Q: What does HSE06 give for interstitial Cr in α-quartz GeO2 (P3121) (remark: this charge state isn't settled)?
A: The shortest Cr–O separation, defect charge -1 is 1.86 Å.

Task: estimate the HSE06 result for an interstitial chromium atom (Crᵢ) in B-niobia (C2/c, #15).
Answer: shortest Cr–O separation, defect charge +6 1.61 Å, shortest Cr–O separation, defect charge +5 1.62 Å, shortest Cr–O separation, defect charge +4 1.75 Å, shortest Cr–O separation, defect charge +3 1.93 Å, shortest Cr–O separation, defect charge +2 1.93 Å and shortest Cr–O separation, defect charge +1 1.94 Å